DFT results

- amorphous InGaZnO4 (cooled at 270 K/ps), O atom (neighbours Ga at 1.85 Å (which has 4 O), Ga at 1.95 Å (5 O), Zn at 2.10 Å (4 O), In at 2.24 Å (5 O); 2.92 Å from the defect) at an O vacancy (charge +2; the missing O was bonded to 2 In and 1 Ga; nearest metals In at 2.6 Å, In at 2.6 Å, Zn at 2.8 Å, In at 2.9 Å and Ga at 3.1 Å): r2SCAN (remark: such values missed their lab check; a learned potential made the glass) ¹⁷O NMR quadrupolar coupling parameter C_Q 2.90 MHz, electric-field-gradient (EFG) asymmetry η 0.31